{"formula": "clean (110) surface of molybdenum", "case": "surface Mo atom (bonded to 10 Mo, and to C, O and S of the adsorbate; 0.1 Å above the adsorbate-free surface's top heavy atom) beside intact adsorbed COS, coverage 0.89 × 10¹⁴ cm⁻²", "xc": "r2SCAN on r2SCAN+rVV10 geometries", "remark": "partly dissociated, with a bond stretched by over 18%; at best metastable, as a reacted form is lower", "Mo Bader charge (ground state) [e]": 0.40, "atoms-in-molecules (AIM) charge on Mo with the core vacancy present and its charge counted [e]": -0.05}